## Mg3Cd3S2Se4 in P3m1, neutral Se-on-S antisite (next to 4 Mg), 36-atom cell, from the pure elements
hybrid DFT (HSE06) results
energy of formation: 0.2 eV

## As1 Cu4 Sb3 Sr2 in P$\bar{4}$m2, neutral antimony-on-copper antisite (SbCu) (site 2 of 3), 30-atom cell, from the pure elements
DFT (r2SCAN) results
energy of formation: 1.9 eV